DFT results

| Compound | Symmetry | Case | Theory | Average distance from V to its 8 nearest neighbors [angstrom] |
|---|---|---|---|---|
| Mg2TiVIr2Zn2 | Pmn2_1, No. 31 | 2 + 2 superlattice | r2SCAN meta-GGA | 2.643 |